DFT results

Q: What does DFT (r2SCAN) give for hexagonal Al2Hf6Ir (No. 189)?
A: The net moment is 0.00 μB/atom.

Task: estimate the optB88-vdW result for monoclinic BrClGe (No. 7).
Answer: volume 28.5 Å³/atom

Task: estimate the r²SCAN+rVV10 result for monoclinic O3PtSe (No. 12).
Answer: calculated band gap 0.94 eV

Q: What does DFT (r2SCAN) give for trigonal ILaSi (No. 164)?
A: The volume is 31.7 Å³/atom.

Task: estimate the DFT (r2SCAN) result for monoclinic KN2NaO4 (No. 12).
Answer: highest vibration at Γ, without the longitudinal shift 1362 cm⁻¹, frequency of the strongest infrared line 1249 cm⁻¹, share of the strongest infrared line in the strength of all 79 %, strength of the strongest infrared line 1991 km/mol per formula unit and strength per volume of all the infrared lines 20.24 km/mol per Å³

Q: What does derived from perturbation theory for the dielectric response (r²SCAN) give for orthorhombic Cl2O4Sr (No. 68)?
A: The birefringence within the layers is 0.007.

Q: What does a constant relaxation time in r²SCAN with spin-orbit coupling give for fcc H3Tb?
A: The Seebeck coefficient without doping at 300 K is -9 μV/K, the Seebeck coefficient with 10²⁰ electrons per cm³ at 300 K from the bands alone is -13 μV/K and the Seebeck coefficient with 10²⁰ holes per cm³ at 300 K from the bands alone is -6 μV/K.

Task: estimate the DFT (r2SCAN) result for ordered inverse spinel O4TiZn2.
Answer: energy of formation -2.36 eV/atom
Experiment gives it a formation enthalpy of -1649.8 kJ/mol (tetragonal, 298 K).

Task: estimate the DFT (r2SCAN) result for LiZnSbO4 (Imma).
Answer: density 5.58 g/cm³, energy above competing phases 33 meV/atom and cohesive energy 4.18 eV/atom

Task: estimate the DFT (r2SCAN) result for tetragonal AsNbTi2 (No. 131).
Answer: energy of formation -0.48 eV/atom

Q: What does hybrid DFT (HSE06) give for rhombohedral GaO6SbSr2 (No. 148)?
A: The calculated least direct gap is 3.40 eV, the density is 6.32 g/cm³ and the energy above competing phases is 13 meV/atom.
In experiments on GaO6SbSr2 (tetragonal, I4/m), the density is 6.22 g/cm³.

Q: What does r²SCAN+rVV10 give for monoclinic ClO4Ta (No. 7)?
A: The net moment is 0.00 μB/atom.